- fluorinated monoclinic HfO2(-111) surface at a F coverage of 18.3 nm⁻², ligand transfer F* + SiHCl(CH3)2 → H* + SiFCl(CH3)2, which hands H to a top Hf atom (originally bonded to 5 F and 3 O), cell area 1.31 nm²: r²SCAN+rVV10 (remark: the starting site has a lower form; the surface is metastable, as it has a lower form) net Bader charge on the reacting Hf atom at the saddle point 2.70 e, net Bader charge on the reacting F atom at the saddle point -0.84 e, net Bader charge on the reacting Si atom at the saddle point 3.00 e, net Bader charge on the reacting H atom at the saddle point -0.51 e